Computed values

According to r²SCAN, CaLaMg2Ag4 (R-3m) has a width of the hyperbolic region of 0.00 eV and an interband ε2 averaged over 800–2500 nm of 42.
At the r²SCAN level, Y3Au2Al4 (C2/m) shows a width of the hyperbolic region of 0.00 eV and an interband ε2 averaged over 800–2500 nm of 38.
According to r²SCAN, BaPt2Al (Pmmn) has a width of the hyperbolic region of 0.24 eV and an interband ε2 averaged over 800–2500 nm of 16.
At the r²SCAN level, Ru3Si2Y (P6/mmm) shows a width of the hyperbolic region of 0.00 eV and an interband ε2 averaged over 800–2500 nm of 38.
According to r²SCAN, Au4Ge2Sr (C2/m) has a width of the hyperbolic region of 0.00 eV and an interband ε2 averaged over 800–2500 nm of 29.
According to r²SCAN, Ni6PtSb (P-6m2) has a width of the hyperbolic region of 0.00 eV and an interband ε2 averaged over 800–2500 nm of 54.
At the r²SCAN level, Cu3Ge4IrY2 (P-4m2) shows a width of the hyperbolic region of 0.00 eV and an interband ε2 averaged over 800–2500 nm of 37.
At the r²SCAN level, Pt3RhSc3 (R-3) shows a width of the hyperbolic region of 0.00 eV and an interband ε2 averaged over 800–2500 nm of 48.
According to r²SCAN, CaPt2Al2 (P4/nmm) has a width of the hyperbolic region of 0.00 eV and an interband ε2 averaged over 800–2500 nm of 53.
According to r²SCAN, Au4Ca3Sn (R-3m) has a width of the hyperbolic region of 0.00 eV and an interband ε2 averaged over 800–2500 nm of 41.
According to r²SCAN, CaNiZn (Imma) has a width of the hyperbolic region of 0.00 eV and an interband ε2 averaged over 800–2500 nm of 33.
According to r²SCAN, MgIrGa (I212121) has a width of the hyperbolic region of 0.00 eV and an interband ε2 averaged over 800–2500 nm of 48.
According to r²SCAN, Ga2Pd3Sr (P6/mmm) has a width of the hyperbolic region of 0.00 eV and an interband ε2 averaged over 800–2500 nm of 31.
According to r²SCAN, BaGa6Mg2 (Immm) has a width of the hyperbolic region of 0.00 eV and an interband ε2 averaged over 800–2500 nm of 27.
According to r²SCAN, CuRuY (Imma) has a width of the hyperbolic region of 0.00 eV and an interband ε2 averaged over 800–2500 nm of 41.
According to r²SCAN, Mg2Ni2PtZn5 (P4/mbm) has a width of the hyperbolic region of 0.00 eV and an interband ε2 averaged over 800–2500 nm of 39.
At the r²SCAN level, Ga3Pd2Rh3 (Immm) shows a width of the hyperbolic region of 0.00 eV and an interband ε2 averaged over 800–2500 nm of 40.
According to r²SCAN, CS5Zr4 (C2/m) has a width of the hyperbolic region of 0.43 eV and an interband ε2 averaged over 800–2500 nm of 1.3.
At the r²SCAN level, As2Ni4Tb (P4_2/mnm) shows a width of the hyperbolic region of 0.00 eV and an interband ε2 averaged over 800–2500 nm of 39.
According to r²SCAN, Hf2N4Ti3 (P-3m1) has a width of the hyperbolic region of 0.00 eV and an interband ε2 averaged over 800–2500 nm of 39.
According to r²SCAN, ordered Hf0.5Ti0.5Nb7 (Cmmm) has a width of the hyperbolic region of 0.00 eV and an interband ε2 averaged over 800–2500 nm of 42.
At the r²SCAN level, AgCa2Pt4Si3 (P-4m2) shows a width of the hyperbolic region of 0.00 eV and an interband ε2 averaged over 800–2500 nm of 33.
At the r²SCAN level, SSe5Y6 (C2/m) shows a width of the hyperbolic region of 0.00 eV and an interband ε2 averaged over 800–2500 nm of 45.
According to r²SCAN, CuGe2LaNi (P4/nmm) has a width of the hyperbolic region of 0.00 eV and an interband ε2 averaged over 800–2500 nm of 25.